Q: What does PBEsol give for C substituting for Si at the Σ5 (310)[001] symmetric tilt grain boundary in fluorite NiSi2 (one solute atom per 0.92 nm²) (remark: not checked against measurements)?
A: The segregation energy from its most stable form, off the lattice sites beside an empty Si site, in bulk NiSi2 (negative if bound) (most stable site) is -2.24 eV.